non-crystalline S0.63Se0.23Ge0.14; r2SCAN with HSE06's shift (remark: a learned potential made the glass); index of refraction (n) for 1550 nm light: 2.167
a-Co0.72Nb0.16Ge0.12; DFT (r2SCAN) (remark: a learned potential made the glass); ρ: 8.864 g/cm^3; average coordination number Z: 12.4; average bond length: 2.594 Å; formation energy per atom (E_form): 0.0385 eV per atom
non-crystalline Zr0.78Ti0.15Si0.07Ox; r2SCAN+rVV10 (remark: a learned potential made the glass); ρ: 5.057 g/cm^3; E-modulus: 136 GPa; mean coordination of the cations: 6.21; average bond length: 2.083 Å; formation energy per atom (E_form): -3.56 eV per atom
non-crystalline Hf0.75Si0.25Ox; DFT (r2SCAN) (remark: a learned potential made the glass); static dielectric constant: 13.8
non-crystalline Nb0.72Ba0.28O2.08; r2SCAN with HSE06's shift (remark: a learned potential made the glass); computed Tauc gap energy ET: 4.48 eV; index of refraction (n) for 633 nm light: 2.006
non-crystalline Nb0.25Te0.75O2.12; r2SCAN with HSE06's shift (remark: a learned potential made the glass); computed Tauc gap energy ET: 3.53 eV; index of refraction (n) for 633 nm light: 2.202
non-crystalline Se0.56As0.22Ga0.13Ag0.09; r2SCAN with HSE06's shift (remark: a learned potential made the glass; this method failed a lab check: Tauc gap, between like materials); computed Tauc gap energy ET: 1.45 eV
non-crystalline Te0.38Se0.31Sb0.19As0.12; r2SCAN+rVV10 (remark: a learned potential made the glass); ρ: 5.338 g/cm^3; E-modulus: 18.2 GPa; average coordination number Z: 2.49; average bond length: 2.693 Å; formation energy per atom (E_form): -0.0196 eV per atom
non-crystalline Se0.68As0.32; r2SCAN with HSE06's shift (remark: a learned potential made the glass; this method failed a lab check: Tauc gap, between like materials); computed Tauc gap energy ET: 1.57 eV
non-crystalline Ta0.9Al0.1O2.4; r2SCAN with HSE06's shift (remark: a learned potential made the glass); computed Tauc gap energy ET: 4.70 eV; index of refraction (n) for 633 nm light: 2.053
non-crystalline Y0.94Nb0.06O1.56; r2SCAN with HSE06's shift (remark: a learned potential made the glass); computed Tauc gap energy ET: 4.56 eV; index of refraction (n) for 633 nm light: 2.002
non-crystalline Te0.84Ge0.09Ag0.07; r2SCAN+rVV10 (remark: a learned potential made the glass); ρ: 5.926 g/cm^3; E-modulus: 22.7 GPa; average coordination number Z: 2.82; average bond length: 2.821 Å; formation energy per atom (E_form): 0.0909 eV per atom